amorphous oxide of In and Ga in the atomic ratio 2:1, O atom (bonded to 1 In and 2 Ga at 1.83 to 2.15 Å) (the higher in coupling of 2 such), defect-free, melt-quenched sample 7; LAK on r2SCAN geometries (remark: such values missed their lab check; a learned potential made the glass); ¹⁷O quadrupole coupling C_Q (eQV_zz/h): 4.60 MHz